AgInF4 (Cmmm); r2SCAN (remark: has imaginary modes); most negative phonon frequency: -21 cm^-1; maximum phonon frequency: 572 cm^-1; highest Γ-point LO phonon wavenumber: 572 cm^-1
Ge1 O8 Sr1 V2 (No. 12); r2SCAN (remark: has imaginary modes); most negative phonon frequency: -52 cm^-1; maximum phonon frequency: 1012 cm^-1; highest Γ-point LO phonon wavenumber: 1012 cm^-1
cesium bismuth cadmium telluride CsBiCdTe3 (No. 63); r²SCAN+rVV10 (remark: has imaginary modes); most negative phonon frequency: -14 cm^-1; maximum phonon frequency: 163 cm^-1; highest Γ-point LO phonon wavenumber: 163 cm^-1
LaNb4O6 (P4/mmm); r2SCAN (remark: has imaginary modes); most negative phonon frequency: -104 cm^-1
zinc indium oxide Zn2In2O5 (No. 160); r2SCAN (remark: has imaginary modes); most negative phonon frequency: -30 cm^-1; maximum phonon frequency: 743 cm^-1; highest Γ-point LO phonon wavenumber: 728 cm^-1
barium iron selenide BaFe2Se4 (No. 87); r2SCAN (remark: has imaginary modes); most negative phonon frequency: -26 cm^-1; maximum phonon frequency: 311 cm^-1
lutetium tungsten oxide LuWO4 (No. 88); r²SCAN+U (remark: has imaginary modes); most negative phonon frequency: -61 cm^-1; maximum phonon frequency: 842 cm^-1
PrP3O9·3H2O (P-6); r2SCAN (remark: has imaginary modes); most negative phonon frequency: -44 cm^-1; maximum phonon frequency: 3748 cm^-1; highest Γ-point LO phonon wavenumber: 3748 cm^-1
SrBAsO5 (P3121); r2SCAN (remark: has imaginary modes); most negative phonon frequency: -72 cm^-1; maximum phonon frequency: 1168 cm^-1; highest Γ-point LO phonon wavenumber: 1160 cm^-1
bismuth copper oxide BiCu2O4 (No. 70); r2SCAN (remark: has imaginary modes); most negative phonon frequency: -369 cm^-1
scandium molybdenum fluoride ScMoF6 (No. 225); r²SCAN+U (remark: has imaginary modes); most negative phonon frequency: -35 cm^-1; maximum phonon frequency: 669 cm^-1; highest Γ-point LO phonon wavenumber: 663 cm^-1
Ba4 La1 Nb3 O15 Ti1 (No. 156); r2SCAN (remark: has imaginary modes); most negative phonon frequency: -99 cm^-1; maximum phonon frequency: 856 cm^-1; highest Γ-point LO phonon wavenumber: 856 cm^-1
strontium chromium titanium oxide Sr3CrTi2O9 (No. 12); r²SCAN+U (remark: has imaginary modes); most negative phonon frequency: -34 cm^-1; maximum phonon frequency: 838 cm^-1; highest Γ-point LO phonon wavenumber: 832 cm^-1
Cu2 O3 Si1 (No. 44); r2SCAN (remark: has imaginary modes); most negative phonon frequency: -117 cm^-1; maximum phonon frequency: 1042 cm^-1; highest Γ-point LO phonon wavenumber: 1040 cm^-1
strontium zincate (SrZnO2) (No. 33); r2SCAN (remark: has imaginary modes); most negative phonon frequency: -23 cm^-1; maximum phonon frequency: 587 cm^-1; highest Γ-point LO phonon wavenumber: 587 cm^-1
calcium silver copper fluoride CaAgCu2F8 (No. 82); r2SCAN (remark: has imaginary modes); most negative phonon frequency: -73 cm^-1